Calculations on the gas-phase ion-pair formation e⁻ + GeCl2(OMe) → GeCl(OMe)⁺ + Cl⁻ + e⁻ with ωB97M-V//ωB97X-D3(BJ) (remark: not checked against measurements) yield a thermochemical threshold at 0 K of 7.89 eV. With HSE06 (partly with r2SCAN force constants) + T-matrix and Boltzmann transport, we obtain for Fe on In's site in ZnInGaO4 (R3m) (ordered model, charge +2, 3 unpaired electrons, no free-carrier scattering, averaged over directions) (remark: the same calculation in r2SCAN missed its lab check on dopants that give free carriers; the defect's scattering is probably a little low; leaves out scattering by the defect's spin or reorientation; the change in the bonds probably reaches beyond the atoms calculated; the real, disordered material conducts heat much less well) a 300 K lattice thermal conductivity at a defect density of 1E17 cm-3 of 25.4 W m⁻¹ K⁻¹, a lattice component of the thermal conductivity at 300 K with 1 × 10¹⁸ defects per cm³ of 25.3 W m⁻¹ K⁻¹, a lattice thermal conductivity at 300 K for a defect concentration of 1 × 10¹⁹ cm⁻³ of 24.7 W m⁻¹ K⁻¹, a κ$_{latt}$(300 K) at a defect concentration of 1×10²⁰ cm⁻³ of 20.7 W m⁻¹ K⁻¹ and a κ$_{lat}$(300 K) at a defect concentration of 1×10²¹ cm⁻³ of 12.0 W m⁻¹ K⁻¹. Calculations on SiH$_3$N(CH$_3$)$_2$* dissociation to N(CH$_3$)$_2$* and SiH$_3$* on the silicon-terminated (021) surface of C49-phase TiSi$_2$ (a < c < b setting) with rev-vdW-DF2 (remark: the surface itself rearranges; the barrier may be too low, as DFT didn't follow the whole path) yield a r(N···Si) of the scissile bond in the transition structure of 2.83 Å, a magnitude of the TS imaginary frequency with the slab atoms held fixed of 48 cm-1, a net QTAIM charge on the adsorbate in the transition state of -1.09 e and a zero-point vibrational energy correction to the forward reaction barrier of -0.04 eV. With RPBE + transition-state theory with a kT/h prefactor, we obtain for an N(Si)2 dangling-bond defect near the Si(001)/Si$_3$N$_4$ interface (3.3 Å into the amorphous Si3N4 from interface 1, total charge 0, reaction: N-H + H′2 → N-H′ + HH′) (remark: one path at one site in one model; not checked against measurements) a log10(k$_f$/s⁻¹) with zero-point energy correction at 125 °C of -21.0, a log10(k$_f$/s⁻¹) with zero-point energy correction at 400 °C of -6.9, a log10(k$_{rev}$/s⁻¹) with zero-point energy correction at 125 °C of -25.0 and a log10(k$_{rev}$/s⁻¹) with zero-point energy correction at 400 °C of -9.3. With DD-r2SCAN, we obtain for gallium incorporated on the phosphorus sublattice (Ga$_\text{P}$) in ZB InP (total spin moment of 1 μB in the -1 charge state and 0 μB in the -2 charge state) a trap level E$_t$ − E$_v$ (1−/2−) of 1.12 eV and a trap depth E$_c$ − E$_t$ (1−/2−) of 0.36 eV. With r2SCAN, we obtain for wurtzite GaN with Mg on 12.5% of the cation sites and compensating vacancies on 4.17% of the N sites (stress-free, one Ga$_{42}$Mg$_6$N$_{46}$ SQS, homogeneous ferroelectric reversal along the path through the layered-hexagonal nonpolar reference) (remark: not checked against measurements) a ferroelectric switching barrier of 364.8 meV per formula unit and a ΔE between final and initial polarization states, E$_{final}$ − E$_{initial}$, with dopants kept on their original sites of 7.2 meV per formula unit. Calculations on rutile TiO$_2$ codoped with 1 Y_Ti and 1 Ta_Ti per 8 f.u. (minimum-energy arrangement among those tried, cell and ions relaxed to zero stress, Cm, a ≤ b along the undistorted rutile axes, single-domain state, fixed cell, 0 K) with r2SCAN+rVV10 with PBEsol's Born charges and ε∞ (remark: this method missed its lab check; the cell is polar, so this may be a frozen ferroelectric's response; undoped rutile TiO2 comes out much too soft) yield an ε$_r$ along b between E = −1 and +1 MV/cm of 127, an induced polarization ΔP$_b$ at 1 MV/cm (E ∥ b, polarity with the weaker response) of 10.74 μC/cm2, an energy-storage density W at E = 1 MV/cm (E ∥ b, stiffer polarity) of 4.84 J/cm³, a field-induced polarization at 1 MV/cm along b in the softer sense of 11.62 μC/cm2 and a W$_{st}$ (1 MV/cm, E ∥ b, softer sense) of 5.02 J/cm³. Calculations on yttrium and fluorine co-doped monoclinic ZrO$_2$ (P21/c) with cation-site and anion-site dopant fractions of 12.5% and 6.25% respectively (relaxed lattice parameters and positions (zero stress), one Zr$_{28}$Y$_4$O$_{60}$F$_4$ SQS, no configurational averaging) with r2SCAN+rVV10 yield a mean static relative permittivity at constant strain of 18.6, an ε$_{min}$^S (static, smallest principal value) of 15.9, a middle principal static relative permittivity at fixed strain of 19.6 and a maximum principal static dielectric constant, strain-clamped of 20.3. Calculations on the elementary step SiBrI$_3$* + * → SiBrI$_2$* + I* on tetragonal WSi$_2$(112) with Si termination with optB88-vdW//rev-vdW-DF2 (remark: not checked against measurements; an adsorbate has partly split) yield a ΔE$_{rxn}$ (species adsorbed separately) of -0.30 eV. With ωB97M-V//r2SCAN+rVV10, we obtain for the reaction NH3(g) + CH3* → NH2* + CH4(g) (exchange with a surface group; the molecule's H atom bonds to the surface group's C atom, and the rest of the molecule stays on the surface) at a surface Ga atom on otherwise bare GaN(11-20) (H bonded to a neighbouring N, A = 1.14 nm² per cell) (remark: not checked against measurements; the products lie above the transition state; the saddle covers only part of the step) an energy barrier measured from the adsorbed state of 1.96 eV, a ΔE‡ measured from the infinitely separated reactants of 0.17 eV and an overall energy barrier including desorption (largest rise from any state to a later one) of 2.06 eV. With optB88-vdW//rev-vdW-DF2, we obtain for the reaction CHCCHCHCC* → CCCHCHCC* + H* on Mo(111) (remark: not checked against measurements) a ΔE$_{rxn}$ (species adsorbed separately) of -0.22 eV. Calculations on a native tungsten interstitial (W$_\text{i}$) in Si3 W5 (I4/mcm, tetragonal) with r2SCAN (remark: not checked against measurements; its lowest form is W on Si's site plus Si interstitial; a lower path may exist) yield a pressure derivative of the migration enthalpy, ∂H$_m$/∂p, for hops along c of 3.8 Å^3, a harmonic TST attempt frequency (Vineyard) for hops along c of 4.6 THz and a magnitude of the imaginary frequency at the saddle point along c of 2.6 THz.